Computed values

monoclinic hafnium dioxide (P21/c, No. 14), defect pair of Sn incorporated on the Hf sublattice and Ca incorporated on the Hf sublattice, charge -1, spin 1/2, about C1 symmetry, nucleus: Hf with 7 O at 2.03 to 2.28 Å, 3.84 Å from the atom with the most spin
functional: HSE06
remark: this charge is never the stable one; the isotropic part lacks core polarization
hafnium-177 hyperfine interaction tensor eigenvalue closest to zero: 0.37 MHz
¹⁷⁷Hf A-tensor eigenvalue of intermediate magnitude: -4.77 MHz
¹⁷⁷Hf HFC principal value A_ii (greatest in magnitude): -5.08 MHz